DFT results

Task: estimate the GGA-PBE result for the (010) surface plane of Ni2GeSi [No. 11] (d_slab = 5.1 Å).
Answer: average DOS within approximately ±0.2 eV of the Fermi level 0.545 states/eV per atom

Q: What does GGA-PBEsol give for the (010) surface of PdNiSi [Amm2] (16.9 Å film)?
A: The surface energy per unit area is 1.79 J m⁻².

Task: estimate the vdW-DF2 result for InScN2 [No. 12] (remark: doubtful: it includes the strain energy of another functional's geometry).
Answer: ΔEf -0.88 eV/atom

Task: estimate the GGA-PBEsol result for the neutral Pd_Ge defect in full-Heusler Pd2LiGe (cell size N_atoms = 32).
Answer: average DOS within approximately ±0.4 eV of the Fermi level 0.441 states/eV per atom

Task: estimate the LAK result for PbNCSCl [No. 11] (remark: doubtful: it includes the strain energy of another functional's geometry).
Answer: ΔEf -0.55 eV/atom

Q: What does GGA-PBEsol give for the (11-20) surface plane of BiCu [No. 194] (d_slab = 4.3 Å)?
A: The surface energy per unit area is 0.61 J m⁻².

Q: What does GGA-PBEsol give for the (010) surface plane of NbHf2TiC4 [No. 12] (d_slab = 7.9 Å)?
A: The surface energy per unit area is 3.71 J m⁻².

Q: What does PET-OMat-S (machine-learned potential) give for a neutral Al interstitial in GaAl6Sb7 [I-4m2] (28-atom cell, from the pure elements)?
A: The formation energy E_f is 1.76 eV.

Q: What does AM05 give for the (100) surface of CrNbO4 [I-4m2] (7.7 Å film)?
A: The magnetic moment is 0.50 Bohr magnetons per atom.

Q: What does r²SCAN give for the (010) surface plane of LiC [No. 71] (d_slab = 9.6 Å)?
A: The IP is 6.44 eV.

Q: What does HSE give for In2ScGaAl4O12 [P1]?
A: The calculated band gap is 4.12 eV.

Task: estimate the optB88-vdW result for a nanosheet of MoWS2Se2 [No. 6] (3L).
Answer: IP 5.26 eV

Task: estimate the GGA-PBE result for the neutral O_i defect in CuO [No. 131] (cell size N_atoms = 32).
Answer: maximum host-atom displacement Δr_max 0.695 Å

Q: What does GGA-PBEsol give for diamond cubic Si [Fd-3m]?
A: The isotropic shear modulus μ (Hill approximation) is 61.22 GPa, the Hill Young's modulus EH is 150.8 GPa, the elastic stiffness c11 is 156.2 GPa, the elastic stiffness c12 is 62.37 GPa, the elastic stiffness c44 is 73.18 GPa and the Hill-averaged Poisson ratio is 0.232.
When Si (Fd-3m) is measured, the shear modulus is 66.6 GPa (isotropic aggregate from single-crystal data), the Young's modulus is 162 GPa, the C11 is 167.4 GPa (diamond structure, elastic wave velocity), the C12 is 63.5 GPa (diamond, single crystal, 298 K, p-type, 160 ohm cm, Debye-Sears effect), the C44 is 79.6 GPa (single crystal, 298 K, adiabatic) and the Poisson's ratio is 0.23 (substrate, approximate).

Task: estimate the rev-vdW-DF2 result for a sheet of rhombohedral GeSe [R3m] (5 layers).
Answer: cleavage energy 1.00 J m⁻²

Task: estimate the r²SCAN result for the Hf_Ti defect in TiZrN2 [No. 166] (with 25% hafnium).
Answer: average DOS within approximately ±0.4 eV of the Fermi level 0.357 states/eV per atom